Computed values

reaction in which HF, acting with the H3O⁺ cation, splits the Ti–O bond of Ti(OH)3–OSi(OH)3 (a cluster model of titanium silicate) in water, via initial addition of the incoming ligand to the metal, 1 M etchant as a preformed complex, 3 added explicit waters | ωB97M-V/SMD//B3LYP-D4 (remark: this method missed its lab check; includes the metal's uptake of water; the metal may hold too few waters; forms with a further bridge, which can be much lower, were left out) | Gibbs free energy of the reactant complex relative to the separated reactants at 25 °C -13.3 kJ/mol | Gibbs free energy of the first intermediate (bond intact, new non-water ligand on the metal) relative to the separated reactants at 25 °C -50.5 kJ/mol | Gibbs free energy change from the isolated reactants to the second transition state (hydrogen transfer) at 25 °C -30.1 kJ/mol | relative free energy of the bond-intact second intermediate bearing a new non-aqua ligand on the metal (25 °C, sum of isolated reactants set to zero) -31.0 kJ/mol | Gibbs free energy of TS3 (Ti-O bond cleavage) relative to the separated reactants at 25 °C -17.9 kJ/mol | ΔG(separated reactants → product complex) at 25 °C -31.6 kJ/mol
isobutene adsorbed on α-cristobalite SiO2(101) with 4.9 single silanols per nm², intact molecule, surface coverage 0.61 nm^-2 | rev-vdW-DF2//r2SCAN+rVV10 (remark: the same calculation in r2SCAN+rVV10 missed its lab check) | energy of adsorption, negative when adsorption is favorable -0.49 eV
bare (010) surface plane of NiSi (Pnma indexing, shortest cell edge along b), HfCl4 adsorbed, 1.13 nm² supercell | r2SCAN+rVV10 (remark: includes a rearrangement of the surface; the slab has a lower form) | adsorption-induced change in cell dipole moment, positive with the positive end outward -0.11 e Å | work-function shift on adsorption 0.19 eV | ZPE correction to E_ads 0.04 eV | molar entropy of adsorption (harmonic) at 250 °C and 1 bar -195 J/(mol K)
gaseous Hf(SH), name: (sulfanyl)hafnium | ωB97M-V//ωB97X-D3(BJ) (remark: not checked against measurements) | vertical detachment energy of the rearranged anion 1.94 eV